Li2MgIn [Fm-3m, no. 225]; r2SCAN (remark: not checked against measurements); squared Drude plasma energy 45.2 eV²
decomposition of adsorbed SiOC(CH3)(CHC(CH3)(O)) to adsorbed acetylacetonate and adsorbed atomic silicon on the (111) surface of iridium, acac: acetylacetonate; rev-vdW-DF2 (remark: this method missed its lab check); activation energy (E_a) relative to the adsorbed reactant state 0.60 eV
[CoCl5(OH)]3− in water, octahedral, singlet; B3LYP-D4/C-PCM with 12 explicit outer waters (remark: a closed shell was kept, though an open one is lower; a species often fell apart among outer waters); average cobalt–chlorine bond length 2.329 Å; average Co–OH bond length 1.909 Å; number of H-bonds donated by the solute to the outer waters 0.00; number of hydrogen bonds donated to the solute by outer-shell water molecules 10
CoSi(110) surface [P213, no. 198], outer planes as cut: Co/CoSi/Si/Si at depths of 0.0/0.7/1.2/1.6 Å; rev-vdW-DF2 (remark: not checked against measurements); surface energy γ 2.76 J/m^2
InGaZnO4 in the amorphous state, O atom (bonded to 1 Ga and 3 Zn; 3.92 Å from the defect) at interstitial H (charge -1; as H on metal; nearest metals Zn at 1.7 Å, Zn at 1.8 Å, Ga at 3.0 Å, Ga at 3.0 Å and Zn at 3.2 Å); r2SCAN (remark: such values missed their lab check; a learned potential made the glass; usually not the lowest form at this charge); ¹⁷O quadrupole coupling constant (C_Q) 3.07 MHz; asymmetry parameter η of the electric field gradient tensor 0.57
clean Mo(110) surface, (diisopropylamino)silane adsorbed, 1.12 nm² cell; r2SCAN+rVV10; E_ads of the molecule (negative = bound) -3.29 eV
alpha-GaN, migration of the Sn_{Ga}–V_{Ga} pair, path: the lowest for long-range travel within one plane, charge -2; PBEsol (remark: a rival form or path lies close; not checked against measurements); pressure derivative of the migration barrier, dE_m/dP 0.9 Å^3; strain derivative of the migration barrier for biaxial strain in the (001) plane (tensile positive) -27 meV/%; lowest (signed) strain coefficient of the migration energy among orientations, under uniaxial tension along [100] -30 meV/%; (∂E_m/∂ε)_max over orientations, uniaxial stress along [100], tension positive 3 meV/%
an N dangling bond (backed by two Si) near the interface of Si3N4 on the polar faces of GaN, 5.5 Å into the amorphous Si3N4 from interface 1, the Ga face, (0001), of GaN against Si3N4, total charge 0, reaction: N• + H2 → N-H + H; LC-ωPBE (remark: one path at one site in one model; an end point may not be fully relaxed; more than one step, with one saddle converged; not checked against measurements); transition-state energy relative to the isolated neutral dangling bond and gas-phase H2 1.20 eV
D022 Al3V [I4/mmm, no. 139], D022 structure; r2SCAN + spin-orbit coupling (remark: not checked against measurements); Sharvin conductance per unit area through the (001) plane 0.0946 ×10¹⁵ S/m²; Sharvin conductance per unit area through the (100) plane 0.0704 ×10¹⁵ S/m²; Sharvin conductance per unit area through the (110) plane 0.0673 ×10¹⁵ S/m²; Sharvin conductance per unit area through the (101) plane 0.0775 ×10¹⁵ S/m²; Sharvin conductance per unit area through the (111) plane 0.0726 ×10¹⁵ S/m²; average Sharvin conductance per unit area over all plane orientations 0.0804 ×10¹⁵ S/m²
unmodified WO3(001) in the monoclinic phase, ordered monolayer of the phosphonic acid C11H25O4P (R-PO(OH)2 → RPO3H* + H*, R = 11-hydroxyundecyl, H* on a surface anion), 3.69 molecules per nm², 2 per cell; rev-vdW-DF2 (remark: not checked against measurements; protons moved, so the layer isn't quite the equation's product); energy of reaction per attached molecule starting from the unfunctionalised substrate and the gas (negative if downhill) -2.79 eV; ΔE_rxn per unit area (vs uncoated surface + gas, negative if exothermic) -10.3 eV/nm²
monolayer GaSe on a polar monolayer of α-In2Se3-type Ga2Se3, 1×1 on 1×1 cells, the polar layer strained to fit, as the polar layer's dipole switches from away from GaSe to toward it; rev-vdW-DF2 with spin-orbit coupling (remark: not checked against measurements); change in the site-averaged electrostatic potential difference (GaSe minus polar layer) 0.997 V
gaseous SeO2Br, name: bromodioxoselenium; binary-encounter-Bethe (BEB) theory on Hartree-Fock orbitals with an ωB97M-V threshold (remark: not checked against measurements; its ionization threshold is unsure); total ionisation cross section σ_ion for 12 eV electrons 0.0557 Å²; total ionisation cross section σ_ion for 15 eV electrons 0.833 Å²; total ionisation cross section σ_ion for 20 eV electrons 2.65 Å²; total ionisation cross section σ_ion for 30 eV electrons 5.49 Å²; total ionisation cross section σ_ion for 50 eV electrons 8.06 Å²; total ionisation cross section σ_ion for 70 eV electrons 8.78 Å²
a-SiC:H with 42 at.% H (modeled as Si40C44H60), reaction Si-Si + H2O → Si-OH + H-Si of one molecule with one Si-Si bond, at one 2.4 Å bond picked as typical, with the attacked Si bonded to 1 H, 1 C and 2 Si, and the leaving Si to 3 C and 1 Si at angles of 89°, 111° and 119° to the bond; r2SCAN on r2SCAN+rVV10 geometries (remark: barely checked against measurements; the glass is a bond-switching model; probably about 0.2 eV too low, to judge by coupled cluster on molecules); reaction barrier measured from the free molecule and the empty glass 2.93 eV; reaction barrier measured from the molecule's most stable state beside the bond 3.22 eV
interstitial H near the interface of amorphous Al2O3 on amorphous InGaZnO4, 0.4 Å into the amorphous InGaZnO4 from interface 2, bonded to 1 O at charge +1, bonded to 1 In at charge -1; TASK (remark: one site in one model; one charge is only metastable; the glass itself may hold the carrier; its depth differs with its charge; the same calculation in HSE06 missed its lab check); Fermi level above the amorphous InGaZnO4 VBM at which charge states +1 and -1 have equal formation energy 2.70 eV
a-HfO2 slab with 6.7 surface OH per nm², tricarbonyl(trimethylenemethane)ruthenium adsorbed on a full inhibitor layer of butanethiol (bound by BuSH + OH* → C4H9S* + H2O; 3.3 per nm²), 1.19 nm² cell; r2SCAN+rVV10 (remark: one patch of a glass that a learned potential made); minimum interatomic distance between H of the adsorbed molecule and S of the inhibitor layer 2.79 Å; Δz of the precursor's Ru from the undisturbed layer's top heavy atom, positive above it -0.1 Å; Q_Bader(adsorbate) -0.02 e
Ga2O3 in the amorphous state, O atom (bonded to 4 Ga; to 3 Ga without the defect; 3.49 Å from the defect) at an O vacancy holding one H (charge -1; as H on metal; the missing O was bonded to 3 Ga; nearest metals Ga at 1.3 Å, Ga at 1.6 Å, Ga at 2.6 Å, Ga at 3.5 Å and Ga at 3.5 Å); r2SCAN (remark: not checked against measurements; a learned potential made the glass; metals trap two of the electrons, and in HSE06 such forms are almost never as stable as charge +1; without the cell's charged background, about 0.2 eV higher per unit of positive charge; with the core hole its sign may differ); initial-state ΔBE(O 1s) vs. the O mean in the defect-free film -0.23 eV; O 1s binding energy shift without final-state effects, relative to the same atom in the absence of the defect -0.48 eV
a-MoO3 surface (4.1 OH nm⁻²) representing the native oxide of molybdenum, reaction HfCp(NMe2)3 → Hf(C5H5)(NMe2)2* + NMe2* (HfCp(NMe2)3 = (cyclopentadienyl)tris(dimethylamido)hafnium), 1.46 nm² cell; rev-vdW-DF2//r2SCAN+rVV10 (remark: r2SCAN+rVV10 missed its lab check on barriers; a lower path may exist; one patch of a glass that a learned potential made; the path was followed in a higher electronic state); saddle-point energy relative to the isolated reactants -0.55 eV
bare Si(100) in the p(2×2) buckled-dimer reconstruction, N atom (bonded to 2 C and Ta, and to Si of the surface; N-C 1.48 Å, N-Ta 2.47 Å, N-surface Si 1.89 Å) of intact adsorbed Ta(NMe2)5, coverage 0.85 per nm²; r2SCAN ΔSCF on r2SCAN+rVV10 geometries (remark: not checked against measurements; partly dissociated, with a bond stretched by over 18%; at best metastable, as a reacted form is lower); core-level N 1s binding-energy shift (relative to N bonded to 2 C and Ta in gaseous Ta(NMe2)5, 1.44, 1.45 and 2.03 Å from its heavy neighbours) 1.97 eV; initial-state part of the N 1s shift (relative to N bonded to 2 C and Ta in gaseous Ta(NMe2)5, 1.44, 1.45 and 2.03 Å from its heavy neighbours) 3.57 eV; final-state (screening) part of the N 1s shift (relative to N bonded to 2 C and Ta in gaseous Ta(NMe2)5, 1.44, 1.45 and 2.03 Å from its heavy neighbours) -1.60 eV
the gas-phase oxidative addition Ru(dmbd)(CO)2 + HCl → RuH(dmbd)Cl(CO)2, dmbd: 2,3-dimethylbutadiene; ωB97X-D3(BJ); relative entropy ΔS of the singlet TS in step 2 of 2 at 298 K and 1 bar (separated reactants as zero) -152.8 J/(mol K); zero-point correction to the barrier measured from the separated reactants for step 2 of 2 on the singlet pathway 1.6 kJ/mol
a-Si3N4 with 4.3 NH2/nm² and 4.3 NH/nm², reaction N-H* + MoO2Cl2 → N-MoO2Cl* + HCl at a full inhibitor layer of acetic acid (bound by AcOH + NH2* → C2H3O2* + NH3; 4.3 per nm²), less one molecule per cell,, 1.16 nm² cell, gas at 10 Pa; transition-state theory on ωB97M-V//r2SCAN+rVV10 (remark: not checked against measurements; its edge-sharing tetrahedra may be unusually reactive; one patch of a glass that a learned potential made; the slab has a lower form; with estimated vibrations); Arrhenius activation energy of the surface reaction starting from the adsorbed state at 400 °C 1.31 eV; log k (base 10, k in s⁻¹) for the surface reaction from the adsorbed state at 400 °C 3.4; log10 of the backward rate constant (s⁻¹) at 400 °C 9.8; E_a,des of the gaseous product at 400 °C (Arrhenius) 0.36 eV; log10 k_des (k_des in s⁻¹) for the gaseous product at 400 °C 12.7; base-10 logarithm of the reactive sticking coefficient, 400 °C -3.9
amorphous In-Zn oxide (In:Zn = 1:2), In atom (neighbours O at 2.03, 2.13, 2.17, 2.22 and 2.35 Å; nearest metal Zn at 2.85 Å; 4.92 Å from the defect) at an O vacancy (charge +1; the missing O was bonded to 2 In and 2 Zn; nearest metals In at 2.0 Å, Zn at 2.1 Å, In at 2.2 Å, Zn at 2.9 Å and Zn at 3.5 Å); HSE06 on r2SCAN geometries (remark: a learned potential made the glass; it may ionize in a larger cell; this form is never the stable one in HSE06); s-orbital spin population in the atom's PAW sphere 0.003 electrons; p component of the local spin magnetization in the PAW sphere 0.001 electrons; on-site d spin population (PAW sphere) 0.001 electrons
the gas-phase dissociation Sn(SiH3)2 → Sn(SiH3) + SiH3; ωB97M-V//ωB97X-D3(BJ) (remark: not checked against measurements); dissociation energy at 0 K 2.23 eV
LaRuSi [P4/nmm, no. 129], r2SCAN structure; r2SCAN + spin-orbit coupling; Sharvin conductance per unit area through the (001) plane 0.518 ×10¹⁵ S/m²; Sharvin conductance per unit area through the (100) plane 0.415 ×10¹⁵ S/m²; Sharvin conductance per unit area through the (110) plane 0.429 ×10¹⁵ S/m²; Sharvin conductance per unit area through the (101) plane 0.484 ×10¹⁵ S/m²; Sharvin conductance per unit area through the (111) plane 0.463 ×10¹⁵ S/m²
gaseous WCl3Br2, name: dibromotrichlorotungsten; ωB97X-D3(BJ); maximum Hirshfeld N_α − N_β on one Cl atom 0.08; Hirshfeld spin on each Br 0.04
pair of neutral In and Ba atoms in vacuum, lowest electronic state found, classical scattering by the repulsive part of the potential, Ba striking In at rest, by laboratory energy; scalar-relativistic r2SCAN (remark: not checked against measurements); cross-section for nuclear stopping at an energy of 220 eV 645 eV Å²; cross-section for nuclear stopping at an energy of 659 eV 1210 eV Å²; cross-section for nuclear stopping at an energy of 2196 eV 2290 eV Å²; cross-section for nuclear stopping at an energy of 6588 eV 3680 eV Å²
amorphous SiO2 surface with OH at an areal density of 4.1 nm⁻², F atom (in a molecule with no bond to the surface; bonded to Cl; accepting an H bond from O; one of 2 alike) of intact adsorbed ClF3, coverage 0.69 per nm²; r2SCAN+rVV10 (remark: one small patch, and a learned potential made the glass; the surface is metastable, as it has a lower form); bond length d(F-Cl) 1.80 Å; H···A hydrogen-bond length (accepted from O) 1.77 Å; height z (z = 0 at the top heavy atom of the adsorbate-free surface) -1.1 Å
Co [P63/mmc, no. 194], randomly distributed substitutional P on Co sites, 6.2 per 100 lattice sites, begun with parallel moments; LDA on PBEsol geometries; DOS at E_F 0.93 states/(eV atom)
substitutional Mg on the Al site at the Σ5(310)[001] symmetric tilt grain boundary of CsCl-type NiAl, 3.86 solute atoms per nm²; r2SCAN; minimum Mg-Ni distance 2.69 Å; minimum Mg–Mg separation 2.86 Å; minimum Mg-Al distance 2.97 Å; GB expansion along the plane normal, referenced to the clean GB 0.11 Å
monoclinic HfO2(010) between W(110) electrodes, O atom (bonded to 3 Hf at 2.04 to 2.12 Å; 4.3 Å into the monoclinic HfO2(010) from the electrode's outer plane) in a stack; r2SCAN ΔSCF (remark: atoms' shifts narrowly missed their lab check; one small model of the interface; the shift's zero is unsure by a few tenths of an eV); O 1s binding energy shift relative to the average in monoclinic HfO2(010) at 3 to 5.5 Å from the metal -0.30 eV
dissociative attachment (e + OH → O + H⁻, gas phase); CCSD(T)//ωB97X-D3(BJ) (remark: not checked against measurements); thermochemical threshold E_th(0 K) 3.62 eV
monoclinic Hf0.5Zr0.5O2 (P21/c) alloyed with Si at 6.25% of the metal sites, clamped to the polar phase's (111) plane at -3% biaxial strain, in its own lowest orientation, one quasi-random Hf15Zr15Si2O64 cell; r2SCAN (remark: not checked against measurements; the monoclinic phase is strongly distorted); shortest axis of the pseudocubic unit cell 5.019 Å; median of the three pseudocubic lattice parameters 5.144 Å; longest pseudocubic lattice parameter 5.361 Å
aqueous-phase oxidation of In(OH)2(H2O)-NH2 (a model cluster for InN) with H2O2 at the In-N bond, 3 further explicit waters, etchant at 1 mol/L, multistep oxidation; LC-ωPBE-D3(BJ)/SMD//B3LYP-D4 (remark: this method missed its lab check; the change with temperature is unreliable; the metal has fewer neighbors than in many solids, so may react far more easily than its film; the metal may hold too few waters; ωB97M-V's barriers on metals are below measured ones); log₁₀(k_TST/s⁻¹) per bond (80 °C, [etchant] = 1 M) -13.3